DFT results

According to rev-vdW-DF2, an ordered monolayer of the carboxylic acid C12H24O2 (R-COOH → RCOO* + ½ H2, R = undecyl) on clean Co(0001) (1-molecule cell, 3.81 molecules/nm²) has a number of gauche defects in the tails of 0 per cell, an average number of bonds to the surface of 2 per molecule and an average O–Co bond length (molecule–surface) of 1.97 Å. According to rev-vdW-DF2, an ordered monolayer of the alcohol C12H26O (R-OH → RO* + ½ H2, R = dodecyl) on clean Ru(0001) (2-molecule cell, 4.54 molecules/nm²) has a number of gauche defects in the tails of 0 per cell, an average number of bonds to the surface of 3 per molecule and an average O–Ru bond length (molecule–surface) of 2.17 Å. At the rev-vdW-DF2 level, an ordered monolayer of the alcohol C18H38O (R-OH → RO* + ½ H2, R = octadecyl) on clean Cu(111) (1-molecule cell, 3.64 molecules/nm²) shows a number of gauche defects in the tails of 0 per cell, an average number of bonds to the surface of 3 per molecule and an average O–Cu bond length (molecule–surface) of 2.04 Å. At the rev-vdW-DF2 level, an ordered monolayer of the sulfonic acid C18H38O3S (R-SO3H → RSO3* + H*, R = octadecyl, H* on a surface anion) on bare monoclinic HfO2(-111) (2.29 molecules per nm², 1 per cell) shows a number of gauche defects in the tails of 0 per cell, an average number of bonds to the surface of 2 per molecule and an average O–Hf bond length (molecule–surface) of 2.21 Å.